MACE-MPA-0 (machine-learned potential) predicts that the Ta-W-Co-Ni compound TaW2Co8Ni (#25) has a lowest optical-branch frequency at the BZ center (negative for an imaginary mode) of 94.05 cm-1.
r2SCAN meta-GGA gives Au2Cu2In3Sn (Pmm2) (+1% biaxial strain in the (010) plane) a ⟨σ∥⟩ (tension positive) of 0.247 GPa.